{"formula": "tetragonal NbAs", "sg": "I41md, tetragonal", "case": "freestanding 2.95-nm-thick (001)-oriented thin film, asymmetric slab of 20 atomic layers, Nb-terminated top surface, T = 300 K, transport along the higher-conductance in-plane <100> direction, projected onto atomic spheres", "xc": "r²SCAN", "remark": "magnetic here, unlike the bulk, perhaps spuriously", "percentage of ballistic conductance due to states more than 75% localized within 5 Å of the surface [%]": 41}